Calculated properties

Compound & Symmetry & Case & Functional & Remark & Result \\
\hline
GaAs & F-43m & He migration by the interstitial mechanism, zinc-blende, charge 0 & r²SCAN & - & migration barrier (in all three dimensions) 0.69 eV \\
zinc-blende ZnS & - & germanium diffusing interstitially, neutral charge state & CCSD(T) embedded in RPA+ & this method missed its lab check & migration barrier (in all three dimensions) 0.62 eV \\
Mn$_{2}$Ba$_{2}$OSe$_{2}$F$_{2}$ & I4/mmm & barium vacancy migration, ion charge: 2, path: the easiest & HSE06 on a learned potential's paths & - & migration barrier 1.67 eV \\
zinc-blende aluminum arsenide & - & phosphorus diffusing interstitially, 1+ charge state & RPA+ on HSE06's orbitals & - & migration barrier (in all three dimensions) 0.82 eV \\
hexagonal boron nitride & - & diffusion of the C$_{N}$-V$_{N}$ complex, neutral charge state & RPA+ on r2SCAN's orbitals & this method missed its lab check & migration barrier (in all three dimensions) 6.01 eV \\
wurtzite aluminum nitride & P6$_{3}$mc & diffusion of the Zr$_{Al}$-V$_{Al}$ complex, 2- charge state & HSE06 & - & migration barrier (in all three dimensions) 2.99 eV; top of the highest hop in which the guest moves 0.93 eV \\
ordered zinc-blende GaInAs$_{2}$ & P$\bar{4}$m2 & ruthenium diffusing interstitially, 2+ charge state & r²SCAN & At the highest saddle the closed shell isn't the lowest electronic state; If the spin changes on the way, to 2 unpaired electrons, the barrier in r2SCAN could be as low as 0.74 eV; If the spin changes on the way, to 2 unpaired electrons, the barrier in HSE06 could be as low as 0.81 eV & migration barrier (within the (0 0 1) plane) 0.88 eV; upper bound on the migration barrier (in all three dimensions) 1.28 eV \\
rutile germanium dioxide & - & germanium vacancy migration, 4- charge state & CCSD(T) embedded in RPA+ & not checked against measurements & migration barrier (one hop, over the shortest distance, 2.87 Å) 2.04 eV \\
zinc-blende boron arsenide & - & tin diffusing interstitially, neutral charge state & RPA+ on r2SCAN's orbitals & this method missed its lab check & migration barrier (in all three dimensions) 2.71 eV \\
θ-alumina & C2/m & diffusion of the In$_{Al}$-V$_{Al}$ complex, 3- charge state & HSE06 & - & migration barrier (along [0 1 0]) 2.62 eV \\
InP & - & Sn migration by the interstitial mechanism, zinc-blende, charge 0 & r²SCAN & - & migration barrier (in all three dimensions) 0.84 eV \\
Rh5Ge7 & I4mm & Ge migration by the interstitial mechanism, path: the easiest & r2SCAN on a learned potential's paths & - & migration barrier 0.35 eV \\